Simulation summary

RPBE on r2SCAN geometries gives dissolved Ir in RhSi [Pnma] (rich limits set by the pure elements or spontaneous vacancies, ignoring other compounds) (remark: the same calculation in r2SCAN missed its lab check) an equilibrium activation energy of diffusion by Rh vacancies, from its most stable site (Rh-rich) of 5.34 eV and an equilibrium activation energy of diffusion by Rh vacancies, from its most stable site (Si-rich) of 3.76 eV.
a mean-field microkinetic model on optB88-vdW//rev-vdW-DF2 (worse than guessing on published processes) gives thermal ALD of Mo5Si3 on Si-terminated Mo5Si3(110) from MoCl4, then SiH3CH3 (doses: 10 Pa for 2 s then 100 Pa for 10 s, with 5 s purges) (remark: this model missed its lab check; some by-products' volatility is assumed; saturation is unsure, as dense layers rebuild the surface; no growth of Mo5Si3, with solid C favoured; that may be false, as this functional puts deposition too far uphill) a net Mo growth per cycle (100 °C) of 0.00 atoms/nm², a net Si growth per cycle (100 °C) of 0.00 atoms/nm², a net Mo growth per cycle (200 °C) of 0.00 atoms/nm², a net Si growth per cycle (200 °C) of 0.031 atoms/nm², a net Mo growth per cycle (300 °C) of 0.00 atoms/nm² and a net Si growth per cycle (300 °C) of 0.00 atoms/nm².
r2SCAN meta-GGA gives a germanium vacancy (V_Ge) in the vicinity of the Ge(001)-HfO2 interface (4-fold Ge-coordinated site in Ge, 1.8 Å away from interface 1, where the upper Ge(001) face meets HfO2) (remark: one site in one model; includes a wider rearrangement of the stack; not converged with the cell's size; the same calculation in HSE06 missed its lab check) an effective correlation energy U (charge 0) of -1.98 eV, an effective correlation energy U (charge -1) of 1.07 eV, an effective correlation energy U (charge -2) of 1.10 eV and an effective correlation energy U (charge -3) of -0.74 eV.
r2SCAN with HSE06 band edges predicts that a cadmium-on-hafnium substitution (Cd_Hf) in HZO (HfZrO4) [Cmmm, #65] (atoms exchanged with reservoirs of the pure elements) (remark: not checked against measurements) has a formation energy with Fermi level in mid gap of 7.77 eV and a most stable charge with Fermi level in mid gap of -2 e.
PBEsol ΔSCF on r2SCAN+rVV10 geometries predicts that a C atom (in C2H6In; bonded to 3 H and In; one of 2 alike) of the adsorbed product of the step InMe3 → InMe2* + Me* on Mo(110), with half a layer of O in threefold hollows (2×1) (coverage 0.89 per nm²) (remark: not checked against measurements; the product may have lower forms) has a core-level C 1s binding-energy shift (relative to C bonded to 3 H and In in gaseous InMe3, after adding the adsorbate-free surface's work function) of -0.16 eV.
r2SCAN ΔSCF predicts that an In atom (with a share of the trapped electrons; neighbours O at 2.08, 2.09 and 2.17 Å; nearest metal In at 3.04 Å; 1.5 Å from the defect) at an O vacancy (charge 0; the missing O was bonded to 2 In and 2 Zn; nearest metals In at 1.5 Å, In at 2.0 Å, Zn at 2.5 Å, Zn at 2.9 Å and Zn at 3.0 Å) in In-Zn-O in the amorphous phase (In:Zn at. ratio 1:3) (remark: not checked against measurements; a learned potential made the glass; includes a lasting rearrangement of the glass) has a core-level In 3d binding-energy shift (relative to its element's mean in the defect-free film) of -0.59 eV.
PBEsol ΔSCF on r2SCAN+rVV10 geometries gives an N atom (in a molecule with no bond to the surface; bonded to N and C; accepting an H bond from O) of intact adsorbed benzotriazole on Si(100)-(2×1), with one OH and one H on each dimer, and every OH on the same side of the row (coverage 0.85 per nm²) (remark: not checked against measurements; the surface is metastable, as it has a lower form; less sure, as electrons probably drifted into a level that the hole pulls down) a core-level N 1s binding-energy shift (relative to N bonded to N and C in gaseous benzotriazole) of -0.32 eV.
r2SCAN+rVV10 predicts that the band of the N-H stretch of weakly hydrogen-bonded NH bonded to Hf and Si (one mode per cell) at the reacting site after the step N-Hf(NH2)(NMe2)2* + NH3 → N-Hf(NH2)2(NMe2)* + HNMe2 (earlier: Hf(NMe2)4 binds at N-H and loses NMe2 as HNMe2, then NH3 replaces the grafted group's NMe2 with NH2, releasing HNMe2) on β-Si3N4(0001) with 6.0 NH2 and 6.0 NH per nm² (1.5 nm² cell) (remark: not checked against measurements; the product may have lower forms) has an infrared intensity (per cell, field normal to the surface) of 1.4 km/mol.
r2SCAN+rVV10 gives a free-standing (110) film of 4 cation layers cut from α-PbO2-type (Pbcn) TiO2 (indexed on a 4.5 × 5.5 × 4.9 Å cell, with 3 H2O taken up on each face per 35 Å² cell) (remark: not checked against measurements; some molecules are loosely bound and turn easily; sensitive to the arrangement of H) a change from the bulk in the spacing between cation layers 1 and 2 (counted from the face with the higher vacuum level) of 0.0 %, a change from the bulk in the spacing between cation layers 2 and 3 (counted from the face with the higher vacuum level) of 0.1 % and a change from the bulk in the spacing between cation layers 3 and 4 (counted from the face with the higher vacuum level) of 0.1 %.
PBEsol on r2SCAN geometries predicts that a lanthanum-on-ruthenium substitution (La_Ru) in ruthenium aluminide (RuAl) [Pm-3m, #221] (element-rich limits at μi = μi(pure element) or where a vacancy formation energy reaches zero, other compounds neglected) (remark: not checked against measurements) has a solution energy (Ru-rich, La from bulk La) of 2.88 eV and a solution energy (Al-rich, La from bulk La) of 1.63 eV.
harmonic transition-state theory on r2SCAN+rVV10//rev-vdW-DF2 gives the reaction Ru(C6H6)(chd)* → Ru(cyclo[CCHCHCHCHCH])(chd)* + H* on Ru(10-15) (chd: 1,3-cyclohexadiene) (remark: the same calculation in rev-vdW-DF2 missed its lab check on barriers; an adsorbate's ring lies on the surface, and has nearly left its metal) a log10 of the forward rate constant in s⁻¹ (200 °C) of 11.6, a log10 of the forward rate constant in s⁻¹ (300 °C) of 11.9, a log10 of the forward rate constant in s⁻¹ (400 °C) of 12.1 and a log10 of the backward rate constant in s⁻¹ (300 °C, per site at unit coverages) of -7.0.
r2SCAN meta-GGA predicts that V_O near the a-Al2O3/β-Ga2O3(-201) interface (6.0 Å into the β-Ga2O3 from interface 1, total charge +2, reaction: H in the O vacancy + H on a nearby anion → the vacancy + H2) (remark: one path at one site in one model; only H's modes are counted; not checked against measurements) has a zero-point correction to the forward barrier (with hydrogen) of -0.120 eV, a zero-point correction to the forward barrier (with deuterium) of -0.085 eV, a zero-point correction to the reverse barrier (with hydrogen) of -0.025 eV, a zero-point correction to the reverse barrier (with deuterium) of -0.018 eV, a zero-point correction to the reaction energy (with hydrogen) of -0.095 eV and a zero-point correction to the reaction energy (with deuterium) of -0.067 eV.
r2SCAN ΔSCF on r2SCAN+rVV10 geometries gives a surface Zn atom (bonded to 3 O, and to N of the adsorbate; 1.2 Å below the adsorbate-free surface's top heavy atom) beside intact adsorbed NH3 on hydroxylated wurtzite ZnO(0001), with 5.6 bridging OH per nm² (coverage 0.92 per nm²) (remark: the slab has an unscreened polarization field; the slab's own field lowers the top's lines by roughly 0.2 eV against the substrate's; a bond of the surface opens) a core-level Zn 2p3/2 binding-energy shift (relative to the substrate's own line) of 0.43 eV and an initial-state part of the Zn 2p3/2 shift (relative to the substrate's own line) of 0.28 eV.
r2SCAN+rVV10//rev-vdW-DF2 predicts that NH3* → NH2* + H* on Ir(111) at an hfac precoverage of 1.9 nm⁻² (1.61 nm² cell, hfac: hexafluoroacetylacetonate) (remark: the same calculation in rev-vdW-DF2 missed its lab check on clean surfaces' barriers) has an activation barrier from the adsorbed reactant of 1.70 eV.
HSE06 hybrid DFT gives F_Se in free-standing monolayer 2H-WSe2 under 2% biaxial compressive strain (remark: not checked against measurements) a formation energy when neutral (from F2 gas and solid Se) of -0.31 eV.
HSE06 (partly with r2SCAN force constants) + T-matrix and Boltzmann transport gives tungsten on a lattice site (W_C) in diamond (carbon) (charge state -1, 1 unpaired electron, free-carrier scattering neglected) (remark: the same calculation in r2SCAN missed its lab check on dopants that give free carriers; leaves out scattering by the defect's spin or reorientation; rough, as it's largely extrapolated to long waves; rough, as its electronic state depends on the k-points; the force constants are rough) a lattice thermal conductivity at 300 K (1e21 defects/cm³) of 80.1 W/(m K).
PBEsol on HSE06 geometries predicts that the tin–arsenic complex (Sn_Ga–As_Ga) in ZB gallium(III) arsenide (charge 0, spin 1/2, about Cs symmetry, nucleus: Ga with 4 As at 2.45 to 2.46 Å, 8.1 Å from the atom with the most spin, mean of 2 alike) has a net spin on the atom (in its Voronoi cell) of 0.006 electrons.
binary-encounter-Bethe (BEB) theory on G0W0 levels//ωB97X-D3(BJ) gives gaseous Ru(CO)5 (name: pentacarbonylruthenium) (remark: not checked against measurements) a total electron-impact ionization cross section at 10 eV of 0.431 Å², a total electron-impact ionization cross section at 12 eV of 1.23 Å², a total electron-impact ionization cross section at 15 eV of 2.41 Å², a total electron-impact ionization cross section at 20 eV of 5.83 Å², a total electron-impact ionization cross section at 30 eV of 12.1 Å² and a total electron-impact ionization cross section at 50 eV of 18.0 Å².
r2SCAN+rVV10 predicts that ferroelectric t-BaTiO3(001) (P4mm) between (001)-oriented platinum plates with no voltage across them (17 cation planes thick, ending in TiO2, fcc Pt strained to fit the film, abrupt single-domain model, with Hf in place of all the outermost cations at its top interface, polarized toward the top interface, at the interface that the polarization points away from) (remark: not checked against measurements) has an areal density of contacts from the film's O to the electrode's Pt of 12.7 per nm², a shortest length of contacts from the film's O to the electrode's Pt of 2.11 Å, a mean length of contacts from the film's O to the electrode's Pt of 2.11 Å, an areal density of contacts from the film's Ti to the electrode's Pt of 25.4 per nm², a shortest length of contacts from the film's Ti to the electrode's Pt of 2.94 Å and a mean length of contacts from the film's Ti to the electrode's Pt of 2.94 Å.
r2SCAN meta-GGA predicts that ruthenium monosilicide (RuSi) [Pm-3m, #221] (compressive loading in the [111] direction, uniaxial stress state) (remark: not checked against measurements; approximate; only a few wavevectors were tested) has a true stress at the first instability (by a soft phonon) of 70.3 GPa and an engineering compressive strain at the first instability of 11.5 %.
HSE06 on r2SCAN geometries predicts that a Ga atom (bonded to 4 O at 1.81 to 1.91 Å) (the higher in coupling of 2 such) in In-Ga-O in the amorphous phase (In:Ga at. ratio 1:2) (sample 4, generated by quenching, no defect introduced) (remark: such values missed their lab check; a learned potential made the glass) has a quadrupole coupling C_Q of ⁷¹Ga of 19.5 MHz.
rev-vdW-DF2 predicts that the band of the Al-O stretch of OH bonded to Al (mixed with the bend of OH bonded to Al; motion of the slab's own bonds; 4 modes per cell) at the reacting site before the step O-H* + HfCl4 → O-HfCl3* + HCl on AlN(10-10) with OH and H coadsorbed one per site on all first-layer Al and N atoms respectively (slab model with a cell area of 0.9 nm²) has a harmonic wavenumber (intensity-weighted mean) of 763 cm-1.
HSE06 on r2SCAN geometries gives an O atom (bonded to 2 Ga and 1 Zn; 2.95 Å from the defect) at interstitial H (charge -1; as a hydroxyl; nearest metals Ga at 2.4 Å, Zn at 2.5 Å, Zn at 2.7 Å, Ga at 3.2 Å and Ga at 3.2 Å) in Ga-Zn-O in the amorphous phase (Ga:Zn at. ratio 2:1) (remark: such values missed their lab check; a learned potential made the glass; metals trap two of the electrons; the sign means little, as η is near 1) a quadrupole coupling C_Q of ¹⁷O of -4.47 MHz.
r2SCAN+rVV10 predicts that a ferroelectric o-phase (Pca21) HfO2 (001) layer between two grounded Hf-terminated HfN (111) contacts (8 cation planes thick, rock-salt HfN strained to fit the film, abrupt single-domain model, polarization counted from cubic fluorite, at the interface that the polarization points toward) (remark: not checked against measurements; the electrode is strained by up to 5.8%) has an areal density of contacts from the film's O to the electrode's Hf of 12.7 per nm², a shortest length of contacts from the film's O to the electrode's Hf of 2.14 Å, a mean length of contacts from the film's O to the electrode's Hf of 2.27 Å, an areal density of contacts from the film's Hf to the electrode's Hf of 30.6 per nm², a shortest length of contacts from the film's Hf to the electrode's Hf of 2.94 Å and a mean length of contacts from the film's Hf to the electrode's Hf of 3.44 Å.
CCSD(T)//ωB97X-D3(BJ) gives the gas-phase dissociative ionization e⁻ + Sc(SiMe3)Cl2 → ScCl2⁺ + SiMe3 + 2 e⁻ (remark: not checked against measurements) a thermochemical threshold energy at 0 K of 9.55 eV.
ωB97M-V/C-PCM//B3LYP-D4 gives the aqueous cleavage of the Si-N bond of Si(NH2)2(OH)-NHSiH3 (a cluster model of silicon nitride) by water (2 further explicit waters, in pure water, associative path) (remark: this method missed its lab check; the change with temperature is unreliable; ωB97M-V's Si-N barriers are far below those from measured etch rates) a log10 of the Eyring rate per bond in s⁻¹ (80 °C, in pure water) of 0.9 and a log10 of the Eyring rate per bond in s⁻¹ (160 °C, in pure water) of 1.4.
PBEsol ΔSCF on HSE06 geometries gives a Zr atom (bonded to 7 O at 2.10 to 2.35 Å; 3.8 Å from the defect's centre; 1.3 Å into the orthorhombic Hf0.5Zr0.5O2 from the interface) at an O vacancy with added N (charge +5; 1.4 Å into the amorphous SiO2 from the interface) in a stack of o-phase Hf0.5Zr0.5O2(100) on an amorphous SiO2 layer (remark: atoms' shifts narrowly missed their lab check; one small model of the interface; the alloy is an ordered stand-in; includes a wider rearrangement of the stack; atoms move off their sites; a final state kept from drawing electrons into an empty level) a core-level Zr 3d binding-energy shift (relative to the mean line inside the orthorhombic Hf0.5Zr0.5O2 without the defect) of 1.30 eV, an initial-state part of the Zr 3d shift (relative to the mean line inside the orthorhombic Hf0.5Zr0.5O2 without the defect) of 1.31 eV and a final-state (screening) part of the Zr 3d shift (relative to the mean line inside the orthorhombic Hf0.5Zr0.5O2 without the defect) of -0.01 eV.
HSE06 hybrid DFT gives interstitial Ni in cubic Y2O3 [Ia-3] (with the pure elements as reservoirs) (remark: a lower state may be missing; a hybrid suits this metal reservoir poorly; not checked against measurements) a formation energy with Fermi level in mid gap of 1.82 eV, a most stable charge with Fermi level in mid gap of 1 e, a formation energy with Fermi level at valence band top (charge +3) of -4.10 eV, a formation energy with Fermi level at valence band top (charge +2) of -3.82 eV, a formation energy with Fermi level at valence band top (charge +1) of -1.01 eV and a formation energy with Fermi level at valence band top (charge 0) of 2.83 eV.
r2SCAN+rVV10//rev-vdW-DF2 gives the reaction Si2H6* + F* → SiH3SiH2* + HF* on Si-terminated Mo3Si(110) precovered with 14.8 F per nm² (1.35 nm² cell) (remark: the same calculation in rev-vdW-DF2 missed its lab check on clean surfaces' barriers; the surface itself rearranges; the layer rearranges into a lower form than its reference; it may split as it lands; the layer has a lower arrangement that the search missed; the barrier may be too high, as the path starts above the reactants' lowest state; the layer rearranges into a higher form than its reference, and a lower one may exist; may include a further rebuilding of the surface) an activation barrier from the separately adsorbed reactants of 2.13 eV.
LAK on r2SCAN geometries gives an O atom (bonded to 3 Ga; 2.86 Å from the defect) at an O vacancy holding one H (charge -1; as H on metal; the missing O was bonded to 3 Ga; nearest metals Ga at 1.4 Å, Ga at 1.5 Å, Ga at 2.6 Å, Ga at 2.8 Å and Ga at 3.4 Å) in Ga2O3 in the amorphous phase (remark: such values missed their lab check; a learned potential made the glass; the structure isn't a minimum in HSE06; metals trap two of the electrons) a quadrupole coupling C_Q of ¹⁷O of 3.97 MHz.
r2SCAN ΔSCF on r2SCAN+rVV10 geometries predicts that a C atom (in C7H12HfNO; bonded to 3 H and N; one of 2 alike) of the adsorbed product of the step O-Hf(C5H5)(NMe2)2* + H2O → O-Hf(C5H5)(NMe2)(OH)* + HNMe2 (earlier: HfCp(NMe2)3 binds at O-H and loses NMe2 as HNMe2) on hydroxylated (0001) surface of hexagonal La2O3 with 10.0 OH groups per nm² (adsorption density 0.83 nm⁻²) (remark: its lab check passed, but had no case like this; one of several forms of this termination; the surface is metastable, as it has a lower form; the product may have lower forms; a little less sure, as it converged slowly) has a core-level C 1s binding energy (from the vacuum level of the adsorbate-free surface, calibrated to one measured line) of 289.26 eV.
DD-RSH-CAM predicts that a rhenium-on-silicon substitution (Re_Si) in silicon carbodiimide nitride (Si2CN4) [Aea2, #41] (remark: spin-orbit coupling matters here, and is left out; less sure for a partly filled d or f shell; the carriers may be the host's own; a charge may not be stable) has a transition level above valence band (-1/-3) of 5.89 eV, a transition level below conduction band (-1/-3) of 1.57 eV, a transition level above valence band (-3/-4) of 6.98 eV and a transition level below conduction band (-3/-4) of 0.48 eV.